Computed values

LaTa2Si2C (P4/mmm) was studied in r2SCAN, where its net magnetic moment μ equals 0.00 μB/atom. LiTlCoS2 (I-4m2, tetragonal) was studied in r2SCAN, where its V/N equals 20.0 Å3/atom. SrCm2HfO6 (P2_1/c, monoclinic) was studied in r2SCAN, where its V/N equals 14.8 Å3/atom. SmTlPb2 (P4/mmm, tetragonal) was studied in r2SCAN, where its formation energy per atom equals -0.44 eV atom⁻¹. hcp iron(I) hydride was studied in PBE, where its calculated density equals 7.21 g/cm^3, its E_compound − E_competing phases equals 10 meV atom⁻¹, its cohesive energy (E_coh) equals 3.58 eV atom⁻¹ and its density of states at the Fermi energy equals 0.49 per eV per atom. Within HSE06, AlSb2S4Br (C2/m, monoclinic) is found to have a calculated bandgap of 1.96 eV. SrTiN2 (P4/nmm, tetragonal) was studied in r2SCAN, where its calculated density equals 4.68 g/cm^3, its E_compound − E_competing phases equals -136 meV atom⁻¹ and its cohesive energy (E_coh) equals 5.62 eV atom⁻¹. rocksalt strontium monoxide (Fm-3m, cubic) was studied in diffusion Monte Carlo on cohesion (with LDA's fixed nodes, against r2SCAN+rVV10), where its DMC correction to the cohesive energy equals -0.26 eV atom⁻¹. Within r2SCAN, SrCaZn2Pb2 (P3m1, trigonal) is found to have a calculated bandgap of 0.00 eV. Within PBE, Ta2MoRh (Fm-3m, cubic) is found to have a bulk modulus of 235 GPa. Measurements on LaBi (Fm-3m) find a band gap of 0 eV (NaCl type, a metal, no gap). Within r2SCAN, rocksalt lanthanum monobismuthide is found to have a calculated bandgap of 0.00 eV. FeSc2CrN4 (Fmmm) was studied in HSE06+D3, where its V/N equals 9.9 Å3/atom.